DFT results

With r²SCAN, we obtain for monoclinic PdTeSe2 in P2/c, no. 13 a minimum palladium–selenium bond distance d_min of 2.50 Å and a minimum tellurium–selenium bond distance d_min of 2.85 Å.
With r²SCAN, we obtain for tetragonal intermetallic NiPt2Cu in I4/mmm, no. 139 a minimum nickel–platinum bond distance d_min of 2.63 Å and a minimum platinum–copper bond distance d_min of 2.63 Å.
With r²SCAN, we obtain for monoclinic intermetallic Ca2NiZn2 in C2/m, no. 12 a minimum nickel–zinc bond distance d_min of 2.43 Å, a minimum calcium–zinc bond distance d_min of 2.98 Å and a minimum calcium–nickel bond distance d_min of 3.02 Å.
With r²SCAN, we obtain for Zr2V6Sb9 in P4/nmm a minimum vanadium–antimony bond distance d_min of 2.72 Å and a minimum zirconium–antimony bond distance d_min of 2.96 Å.
With r²SCAN+U, we obtain for monoclinic Cs2AlPu3O12 (cesium aluminum plutonium oxide) in C2/m, no. 12 a minimum aluminum–oxygen bond distance d_min of 1.87 Å, a minimum plutonium–oxygen bond distance d_min of 1.89 Å and a minimum cesium–oxygen bond distance d_min of 3.22 Å.
With r²SCAN, we obtain for Ba2Au4In2Al in I4/mmm a minimum gold–aluminum bond distance d_min of 2.58 Å, a minimum gold–indium bond distance d_min of 2.94 Å and a minimum barium–gold bond distance d_min of 3.40 Å.
Calculations on ScZrRuZn in P4mm with r²SCAN yield a minimum zirconium–ruthenium bond distance d_min of 2.77 Å, a minimum scandium–ruthenium bond distance d_min of 2.84 Å and a minimum scandium–zinc bond distance d_min of 2.87 Å.
Calculations on triclinic Sm(NH2SO3)3·2H2O in P-1, no. 2 with r²SCAN+rVV10 yield a minimum hydrogen–oxygen bond distance d_min of 0.97 Å, a minimum nitrogen–hydrogen bond distance d_min of 1.02 Å, a minimum sulfur–oxygen bond distance d_min of 1.45 Å and a minimum samarium–oxygen bond distance d_min of 2.36 Å.
Calculations on tetragonal NbCuGe (niobium copper germanide) in I4/mmm, no. 139 with r²SCAN yield a minimum copper–germanium bond distance d_min of 2.48 Å and a minimum niobium–germanium bond distance d_min of 2.63 Å.
Calculations on orthorhombic HgSnSe (mercury tin selenide) in Cmcm, no. 63 with r²SCAN+rVV10 yield a minimum tin–selenium bond distance d_min of 2.74 Å and a d_NN(Hg–Hg) of 3.06 Å.
Calculations on triclinic Rb3NI in P-1, no. 2 with r²SCAN+rVV10 yield a d_NN(N–N) of 1.20 Å, a minimum rubidium–nitrogen bond distance d_min of 2.87 Å and a minimum rubidium–iodine bond distance d_min of 3.58 Å.
Calculations on YPd in Pnma with r²SCAN yield a minimum yttrium–palladium bond distance d_min of 2.90 Å.
With r²SCAN, we obtain for monoclinic intermetallic FeRh6Ga in C2/m, no. 12 a d_NN(Rh–Rh) of 2.65 Å, a minimum iron–rhodium bond distance d_min of 2.66 Å and a minimum rhodium–gallium bond distance d_min of 2.67 Å.
With r²SCAN, we obtain for KRu2O8 in C2/m a minimum ruthenium–oxygen bond distance d_min of 1.70 Å and a minimum potassium–oxygen bond distance d_min of 2.76 Å.
Calculations on Y2Ag2Te3S in Cm with r²SCAN+rVV10 yield a minimum yttrium–sulfur bond distance d_min of 2.71 Å and a minimum silver–tellurium bond distance d_min of 2.81 Å.
With r²SCAN+U, we obtain for monoclinic Li3Fe2O6 (lithium iron oxide) in C2/m, no. 12 a minimum iron–oxygen bond distance d_min of 1.84 Å and a minimum lithium–oxygen bond distance d_min of 1.92 Å.
With r²SCAN, we obtain for LaY3Pd12 in P4/mmm a d_NN(Pd–Pd) of 2.89 Å, a minimum yttrium–palladium bond distance d_min of 2.89 Å and a minimum lanthanum–palladium bond distance d_min of 2.91 Å.
With r²SCAN, we obtain for orthorhombic Eu3Pd4P4 (europium palladium phosphide) in Pmmm, no. 47 a d_NN(P–P) of 2.29 Å, a minimum palladium–phosphorus bond distance d_min of 2.38 Å, a minimum europium–palladium bond distance d_min of 3.10 Å and a minimum europium–phosphorus bond distance d_min of 3.11 Å.
Calculations on rhombohedral intermetallic Sc4Ir2CuZn in R-3m, no. 166 with r²SCAN yield a minimum scandium–copper bond distance d_min of 2.77 Å, a minimum scandium–iridium bond distance d_min of 2.79 Å and a minimum scandium–zinc bond distance d_min of 2.82 Å.
With r²SCAN+U, we obtain for orthorhombic Rb2Np2O7 (rubidium neptunium oxide) in Imma, no. 74 a minimum neptunium–oxygen bond distance d_min of 1.83 Å and a minimum rubidium–oxygen bond distance d_min of 2.75 Å.
Calculations on triclinic intermetallic Mn4Ga11 in P-1, no. 2 with r²SCAN yield a minimum manganese–gallium bond distance d_min of 2.49 Å and a d_NN(Ga–Ga) of 2.55 Å.
Calculations on tetragonal intermetallic NbNiAuZn in P4mm, no. 99 with r²SCAN yield a minimum nickel–zinc bond distance d_min of 2.47 Å, a minimum niobium–nickel bond distance d_min of 2.66 Å and a minimum gold–zinc bond distance d_min of 2.77 Å.
Calculations on monoclinic intermetallic BaSrNi in P2_1/m, no. 11 with r²SCAN+rVV10 yield a d_NN(Ni–Ni) of 2.25 Å, a minimum strontium–nickel bond distance d_min of 2.98 Å and a minimum barium–nickel bond distance d_min of 3.00 Å.
Calculations on tetragonal intermetallic Zr5Co2Rh in I4/mcm, no. 140 with r²SCAN yield a d_NN(Co–Co) of 2.45 Å, a minimum zirconium–cobalt bond distance d_min of 2.60 Å and a minimum zirconium–rhodium bond distance d_min of 2.84 Å.